Calculated properties

compound & symmetry & system & method & electron affinity [eV] \\
\hline
AsGa$_2$InN$_2$(11$\bar{2}$0) & P3m1 & t$_{film}$ = 7.1 Å & optB88-vdW & 4.50 \\
Pb2AuI7 & P-1 & (100) surface, 12.9 Å film & PBEsol+D3(BJ) & 4.81 \\
LaO$_6$Sc$_2$Y(110) & Pmn2$_1$ & t$_{film}$ = 9.3 Å & HSE & 1.22 \\
GaI$_5$Na$_4$(100) & C2/m & t$_{film}$ = 13.1 Å & HISS & 1.94 \\